Calculated properties

r2SCAN+rVV10 gives the reaction O-AlH2(NMe3)* + O3 → O-AlH(NMe3)(OOOH)* (oxidant's insertion; following O-H* + AlH3(NMe3) → O-AlH2(NMe3)* + H2; the grafted Al is bonded to one O of the surface) on alpha-cristobalite SiO<sub>2</sub> (101) surface, single silanol coverage 4.9 /nm² (1.63 nm² supercell) a length of the newly formed Al-O bond in the product of 1.78 Å and a length of the newly formed H-O bond in the product of 0.98 Å. r2SCAN+rVV10 predicts that the reaction O-H* + AlMe2(OiPr) → O-AlMe(OiPr)* + CH4 (first ligand exchange) on chlorinated α-Al<sub>2</sub>O<sub>3</sub>(0001) with terminal Cl at 5.1 nm⁻² and bridging OH at 5.1 nm⁻² (1.37 nm² supercell) has a length of the newly formed Al-O bond in the product of 1.94 Å.